Simulation summary

cubic zinc monoselenide in F-43m, cubic, decohesion between adjacent (110) planes; r²SCAN (remark: this method missed its lab check; leaves out plastic flow and lattice trapping); Griffith fracture toughness K_Ic (min. over crack front orientations) 0.259 MPa m^0.5; Griffith fracture toughness K_Ic (max. over crack front orientations) 0.282 MPa m^0.5
cubic ruthenium monoaluminide in Pm-3m, cubic, decohesion between adjacent (211) planes; r²SCAN (remark: this method missed its lab check; r2SCAN probably overstates the clean faces' magnetism; leaves out plastic flow and lattice trapping); Griffith fracture toughness K_Ic (min. over crack front orientations) 1.32 MPa m^0.5; Griffith fracture toughness K_Ic (max. over crack front orientations) 1.34 MPa m^0.5
cubic platinum in Fm-3m, cubic, decohesion between adjacent (110) planes; r²SCAN (remark: this method missed its lab check; a lower, probably false magnetic state was set aside; leaves out plastic flow and lattice trapping); Griffith fracture toughness K_Ic (min. over crack front orientations) 0.78 MPa m^0.5; Griffith fracture toughness K_Ic (max. over crack front orientations) 0.79 MPa m^0.5
PbTe in Fm-3m, cleavage on the (100) plane; r²SCAN (remark: this method missed its lab check; leaves out plastic flow and lattice trapping); Griffith fracture toughness K_Ic (min. over crack front orientations) 0.18 MPa m^0.5; Griffith fracture toughness K_Ic (max. over crack front orientations) 0.182 MPa m^0.5